Ni2InSb (space group Pmn21)
functional: DFT-PBE
lattice constant a: 3.799 Å
lattice constant b: 6.032 Å
lattice constant c: 5.989 Å
density: 8.565 g/cm³
mean distance to the nearest neighbour: 2.564 Å
shortest distance from Sb to its first shell of neighbours: 2.496 Å

orthorhombic Pb2ZrTiO6 (space group Pmm2), +1.5% uniaxial strain along [100]
functional: DFT-PBEsol
lattice constant a: 4.068 Å
lattice constant b: 7.921 Å
lattice constant c: 4.232 Å
density: 7.910 g/cm³
mean distance to the nearest neighbour: 2.035 Å
shortest distance from Zr to its first shell of neighbours: 1.968 Å

MoWAl2N4 (space group P3m1), -0.75% uniaxial strain along [0001]
functional: DFT-PBEsol
lattice constant a: 2.985 Å
lattice constant c: 22.83 Å
density: 7.351 g/cm³
mean distance to the nearest neighbour: 1.894 Å
shortest distance from Al to its first shell of neighbours: 1.837 Å
longest distance from Al to its first shell of neighbours: 1.881 Å

tetragonal LaAlO3 (space group I4/mcm), +2% uniaxial strain along [001]
functional: DFT-PBE
lattice constant a: 5.366 Å
lattice constant c: 7.838 Å
density: 6.296 g/cm³
mean distance to the nearest neighbour: 2.051 Å
shortest distance from O to its first shell of neighbours: 1.917 Å
longest distance from O to its first shell of neighbours: 1.960 Å
experiment: unstrained LaAlO3 (pseudocubic perovskite, R-3c): density 6.51 g/cm³ (single crystal, 298 K)

InGaAl2Se6 (space group Cm), +1.2% biaxial strain in the (001) plane
functional: DFT-r2SCAN
lattice constant a: 17.03 Å
lattice constant b: 3.850 Å
lattice constant c: 10.80 Å
density: 4.092 g/cm³
mean distance to the nearest neighbour: 2.431 Å
shortest distance from Se to its first shell of neighbours: 2.341 Å

tetragonal TiNbO4 (space group I4_1/a)
functional: DFT-r2SCAN
lattice constant a: 4.929 Å
lattice constant c: 10.12 Å
density: 5.530 g/cm³
mean distance to the nearest neighbour: 1.912 Å
shortest distance from Nb to another atom: 2.122 Å

rhombohedral CuIn (space group R-3m), at 10 GPa
functional: DFT-PBE
lattice constant a: 3.039 Å
lattice constant c: 12.44 Å
density: 8.930 g/cm³
mean distance to the nearest neighbour: 2.716 Å
shortest distance from In to its first shell of neighbours: 2.716 Å
longest distance from In to its first shell of neighbours: 2.716 Å

W2MoGe2Si4 (space group Cm)
functional: DFT-PBE
lattice constant a: 12.66 Å
lattice constant b: 3.267 Å
lattice constant c: 8.006 Å
density: 9.338 g/cm³
mean distance to the nearest neighbour: 2.617 Å
β of the conventional cell: 129.2 °

La3Al3N2O6 (space group Cm)
functional: DFT-PBEsol
lattice constant a: 12.15 Å
lattice constant b: 5.846 Å
lattice constant c: 7.157 Å
density: 4.948 g/cm³
mean distance to the nearest neighbour: 1.914 Å
β of the conventional cell: 124.8 °

LiCaGa (space group P-6m2), -0.8% biaxial strain in the (0001) plane
functional: DFT-r2SCAN
lattice constant a: 4.771 Å
lattice constant c: 10.49 Å
density: 2.811 g/cm³
mean distance to the nearest neighbour: 2.913 Å
shortest distance from Li to its first shell of neighbours: 2.755 Å
longest distance from Li to its first shell of neighbours: 2.771 Å

Hf3ZrO8 (space group Cmmm), at 5 GPa
functional: DFT-r2SCAN
lattice constant a: 7.097 Å
lattice constant b: 10.04 Å
lattice constant c: 3.549 Å
density: 9.915 g/cm³
mean distance to the nearest neighbour: 2.168 Å
shortest distance from Hf to its first shell of neighbours: 2.164 Å

trigonal TiTa4NbC6 (space group P3m1), +2.4% uniaxial strain along [0001]
functional: DFT-PBEsol
lattice constant a: 3.110 Å
lattice constant c: 15.66 Å
density: 11.85 g/cm³
mean distance to the nearest neighbour: 2.215 Å
shortest distance from Ta to its first shell of neighbours: 2.213 Å
longest distance from Ta to its first shell of neighbours: 2.230 Å